1. Sr₂Au₃Sn₄Ge in P4̄m2: r²SCAN DOS near EF (about ±0.4 eV) 0.324 states/eV per atom
2. Au₈CuIn₂ in Immm, (001) face, 5.9 Å thick film: PBEsol (remark: doubtful) WF 4.8 eV
3. FePt₂ in P6̄2m, (101̄0) face, 12.7 Å thick film: PET-OMat-S (machine-learned potential) surface energy σ 1.8 J/m2
4. CaGa3Al in I4mm, (100) surface, 8.6 Å film: HSE06 calculated energy band gap 0.0 eV
5. HfTiN₂Se in C2/m: PET-OMat-S (machine-learned potential) polycrystalline transverse sound velocity 2.992 km s⁻¹, θD^el 410.3 K
6. Rb₂KCu₃As₂ in R3̄m: HSE06 formation energy from the elements -0.4 eV/atom
7. Au₂Cu in Pnma: MACE-MPA-0 (machine-learned potential) volume 16 Å³ per atom
8. TiMn4Al in F-43m: PBEsol DOS near EF (about ±0.4 eV) 1.234 states/eV per atom
9. Mn2NiO8, Fe substituting for Mn in a sheet, 1 in 6: r²SCAN cell length a 4.906 Å, distance between the outermost atomic planes 6.529 Å, average distance from the dopant site to its 4 nearest neighbors 1.620 Å, relative change in area per atom -1.395 %
10. Au₆AgSn₈ in R3̄: PBEsol bulk modulus 75 GPa
11. NbMnPt14 in P4/mmm, neutral Pt vacancy (site 5 of 5), 32-atom cell: PBEsol DOS near EF (about ±0.4 eV) 1.011 states/eV per atom, spin polarisation near the Fermi level 9.57 %, maximum local spin moment 3.730 Bohr magnetons
12. Ba₃CaSr₂Fe₂O₁₂ in P4̄: r²SCAN (remark: doubtful: the cell and its end members may not have kept one structure) energy of mixing ΔE_mix (reference states: Ba₂SrFeO₆ and Ca₂SrFeO₆, both in space group I4/m) 24.59 meV atom⁻¹
13. W₂SnS₅Te in Cm, isolated sheet, 2 ML: HSE06 (remark: doubtful) EA 5.4 eV
14. V5MoMn4 in P4/mmm, (101) surface, 8.5 Å film: r²SCAN mean NN distance 2.376 Å, geometric slab thickness excluding atomic radii 7.693 Å, separation of the closest pair of atoms 2.272 Å
15. W₃AgRh₈ in P1, closely spaced impurity pair: HSE06 (remark: doubtful: it includes the strain energy of another functional's geometry) pair binding energy (negative = bound) -0.123 eV
16. Hf3Ti4N7 in R-3m, H substituting for N (site 4 of 4), 14.3% H: r²SCAN DOS near EF (about ±0.4 eV) 0.382 states/eV per atom
17. Pd2AgSn2 in P-3m1: MS-B86bl DOS near EF (about ±0.2 eV) 0.302 states/eV per atom
18. W₂Mo₃S₉Se, isolated sheet: optB86b-vdW (remark: doubtful) ionization potential (IP) 5.9 eV
19. MgLa2CoC in P4/mmm, B substituting for C, 1 in 6: r2SCAN+rVV10 DOS near EF (about ±0.4 eV) 0.626 states/eV per atom
20. CaFeO₃ (calcium ferrate(IV)) in Pnma, neutral O vacancy (4-fold site), 40-atom simulation cell: HISS cell spin magnetic moment 34 Bohr magnetons, maximum local spin moment 3.974 Bohr magnetons
21. Hf₄Zr₃N₇ in C2/m, neutral N vacancy (site 2 of 4), 42-atom simulation cell: N12 DOS near EF (about ±0.4 eV) 0.343 states/eV per atom
22. Ru₅Pt in P6̄m2, (112̄0) face, 6.8 Å thick film: HSE06 (remark: doubtful: it includes the strain energy of another functional's geometry) surface energy σ 3.4 J/m2
23. Cu3Au-type NbIr₃, Ag replacing Nb, with 25% silver: SCAN DOS near EF (about ±0.4 eV) 0.662 states/eV per atom
24. W₄Rh₅Zn in P4/mmm, (110) face, 3.9 Å thick film: HSE06 DOS near EF (about ±0.2 eV) 0.657 states/eV per atom